compound & space group & system & functional & remark & result \\
\hline
NbAs & I4$_1$md, No. 109 & freestanding (001) thin film (t = 2.95 nm), 20 atomic layers thick, inequivalent surfaces, Nb-terminated top covered by an ordered hydrogen overlayer at 8.3 atoms nm⁻², T = 300 K, current ∥ the less conductive in-plane ⟨100⟩ axis & PBEsol on rescaled r2SCAN geometries & not checked against measurements; functionals differ widely on its moments & Sharvin conductance per unit width 7.97 G₀/nm; ballistic conductance normalised to cross-sectional area 0.211 ×10¹⁵ S/m²; per-area ballistic conductance ratio (G/A)/(G/A)_bulk 3.89; relative conductivity σ/σ$_{bulk}$ (constant-τ approximation, same τ for both) 2.76; ballistic conductance ratio G/G$_{clean}$ (same crystallographic direction) 0.897 \\
reaction Mo(PhEt)2* → Mo(cyclo[C(CHCH3)CHCHCHCHCH])(PhEt)* + H* on Mo(110) precovered with 9.1 CO per nm² & - & 1.75 nm² cell, PhEt: ethylbenzene & r2SCAN+rVV10//rev-vdW-DF2 & the same calculation in rev-vdW-DF2 missed its lab check on clean surfaces' barriers; any barrier to entering the layer is left out & E$_a$,app (from the gas-phase reactant) -1.77 eV \\
unpassivated MgO(100) surface & - & etch step CF3I(g) → CF3 (on 2 Mg and 1 O) + I (on 2 Mg), with the surface's Mg-O parted (CF3I breaking its C-I bond), supercell cross-section 1.41 nm² & transition-state theory on HSE06-D3(BJ)//r2SCAN+rVV10 & not checked against measurements; a lower path may exist & common logarithm of the rate in s⁻¹ per empty site for crossing the barrier from the gas at 1 Torr and 25 °C -31.3; common logarithm of the rate in s⁻¹ per empty site for crossing the barrier from the gas at 1 Torr and 250 °C -17.3; common logarithm of the rate in s⁻¹ per empty site for crossing the barrier from the gas at 1 Torr and 600 °C -9.6; log10 of the rate constant in s⁻¹ for reaction from the adsorbed state at 25 °C -28.2; log10 of the rate constant in s⁻¹ for reaction from the adsorbed state at 250 °C -10.7; log10 of the rate constant in s⁻¹ for reaction from the adsorbed state at 600 °C -1.4 \\
amorphous 3:2:1 indium-gallium-zinc oxide & - & In atom (bonded to 6 O; 3.73 Å from the defect) at an O vacancy (charge +2; the missing O was bonded to 1 In, 1 Ga and 1 Zn; nearest metals In at 2.2 Å, Ga at 2.5 Å, Zn at 2.7 Å, Zn at 2.7 Å and In at 3.5 Å) & HSE06 on r2SCAN geometries & such values missed their lab check, which had only other elements; a learned potential made the glass; the sign means little, as η is near 1 & ¹¹⁵In quadrupolar coupling constant C_Q 60 MHz \\